Calculated properties

When substitutional gold on the silicon site in 4H-SiC (4H structure, hexagonal Si site, charge-neutral, spin moment 3 μ_B, 1×10²⁰ defects per cm³, at 300 K in the relaxation time approximation) is calculated with r2SCAN + T-matrix and Boltzmann transport (remark: this method missed its lab check; leaves out scattering by the defect's spin or reorientation), the phonon frequency at 50% thermal conductivity accumulation is 6.1 THz and the phonon MFP Λ at κ_cum/κ_L = 50% is 110 nm.